formula	space group	method	mass per unit volume [g/cm³]	decomposition energy ΔEd (compound minus competing phases) [meV per atom]	cohesive energy Ec [eV/atom]	D(EF) [per eV per atom]
Ba3Pt2	R-3	r2SCAN+rVV10	8.08	-1	4.53	0.48
LaBa26O27	Fm-3m	r2SCAN	6.04	-1	5.25	0.11